First-principles data

At the HSE06 level, Al3As2P in Cmc21 shows a theoretical Eg (direct) of 2.75 eV.
At the HSE06 level, Li3Bi5I12 in R3 shows a theoretical Eg (direct) of 2.53 eV.
According to r²SCAN, ordered Cs0.5Rb0.5NbN2 in Pbca has a theoretical Eg (direct) of 2.21 eV.
According to BEEF-vdW, Li4Mg3O5 in R-3m has a theoretical Eg (direct) of 4.76 eV.
At the HSE06 level, wolframite-type ScTaO4 in P2/c shows a theoretical Eg (direct) of 5.83 eV.
According to HSE06, BaHg2CdS4 in I222 has a theoretical Eg (direct) of 2.74 eV.
At the HSE06 level, Y2O2(SeO3) in Cmc21 shows a theoretical Eg (direct) of 5.50 eV.
According to HSE06, SrPo in Fm-3m has a theoretical Eg (direct) of 2.40 eV.
According to HSE06, ordered Na0.5Li0.5TaO3 in R3 has a theoretical Eg (direct) of 5.00 eV.
At the HSE06 level, LaTiSbO6 in P312 shows a theoretical Eg (direct) of 4.83 eV.
According to HSE06, Mg3Al2O6 in C2/m has a theoretical Eg (direct) of 6.94 eV.
According to HSE06, HgVO3 in P-1 has a theoretical Eg (direct) of 3.04 eV.
According to r2SCAN+rVV10, RbKI2 in Fm-3m has a theoretical Eg (direct) of 4.44 eV.
According to HSE06, LiAgF6 in P-31c has a theoretical Eg (direct) of 3.56 eV.
At the HSE06 level, RbLiO in Pnma shows a theoretical Eg (direct) of 3.91 eV.
According to r²SCAN, KLiSi2O5 in P21 has a theoretical Eg (direct) of 5.62 eV.